compound  symmetry  case  method  surface formation energy [J m⁻²]
CuHg2BS4(102) surface  I-4  -  r2SCAN  0.29
Ti3NbC(100) surface  C2/m  -  r2SCAN  2.14
CaLaGa3OS6(111) surface  P21  -  r2SCAN+rVV10  0.81
Cu2MnAlSe4(112) surface  I-4  -  r2SCAN  0.51
Ti3Bi(001) surface  Cmcm  -  r2SCAN  1.19
Sr3Pt4Cd7(011) surface  Immm  -  r2SCAN  0.66
La2TeS2  P-3m1  (01-12) surface  r2SCAN+rVV10  0.69
PbLa2S4(110) surface  I-42d  -  r2SCAN+rVV10  0.82
SrBiO2Cl(010) surface  Cmcm  -  r2SCAN+rVV10  0.48
Sc2N(10-17) surface  R-3m  -  PBEsol  1.50
BiScS3  R3c  (0001) surface  r2SCAN+rVV10  0.69
Li4YAs2(0001) surface  R-3m  -  r2SCAN  0.54
Y2Ge3(121) surface  Immm  -  r2SCAN  0.94
Nb3Mo  Fm-3m  (211) surface  r2SCAN  2.72
Hf4GaSi(210) surface  P4/mcc  -  r2SCAN  2.39
Sr2LuBiO6  P21/c  (001) surface  r2SCAN  1.17